Calculated properties

compound & case & functional & remark & result \\
\hline
surface reaction Si3H8(ads) → SiH3SiHSiH3(ads) + H(ads) on Ni/Si-terminated NiSi(111) initially covered with 6.9 Cl adatoms per nm² & A = 1.16 nm² & RPBE//rev-vdW-DF2 & the layer rearranges into a higher form than its reference, and a lower one may exist; no saddle was found on the path & E_max(proposed path) − E(separately adsorbed products) 0.87 eV \\
Si(100)-(2×1), with one F on each dimer atom & one impact of a neutral 25 eV Kr atom, incident along the normal, on a line that passes 1.31 Å from Si 2.5 Å below the top and 0.63 Å from Si 3.9 Å below the top, slab at 0 K & r²SCAN molecular dynamics & one trajectory, not a mean & residual kinetic energy of the retained atoms when the run ends at 663 fs 4.48 eV; change in potential energy ΔU at the end of the trajectory, t = 663 fs 11.31 eV; time-integrated power lost through damping to the surrounding solid at the end of the 663 fs trajectory 9.40 eV \\
amorphous In-Ga-O with In:Ga = 2:1 & O atom (bonded to 3 In and 1 Ga at 1.90 to 2.32 Å), non-defective cell, melt-quench realization 7 & LAK on r²SCAN geometries & such values missed their lab check; a learned potential made the glass & ¹⁷O quadrupolar coupling constant C_Q -2.62 MHz \\
borosilicate glass (BSG) with 4 B atoms per 15 Si atoms (Si30B8O72 cell) & reaction B-O + H2 → B-H + H-O of one molecule with one B-O bond, at the bond with the most stable TS found & rev-vdW-DF2 on r²SCAN+rVV10 geometries & barely checked against measurements; the glass is a bond-switching model; probably about 0.2 eV too low, to judge by coupled cluster on molecules & barrier to reaction from the molecule's energetically most favourable state beside the bond 1.80 eV \\